Simulation summary

Ga vacancy with added 2 H near the interface of Al2O3 on As-terminated In0.5Ga0.5As(001), 5.4 Å deep in In₀.₅Ga₀.₅As, interface 1, top As-terminated In₀.₅Ga₀.₅As(001)/Al₂O₃ interface / HISS (remark: one site in one model; shallow levels aren't counted) / most stable defect charge state with the Fermi energy at the valence-band maximum of In₀.₅Ga₀.₅As: 1 e / stable charge state at the CBM of In₀.₅Ga₀.₅As: -1 e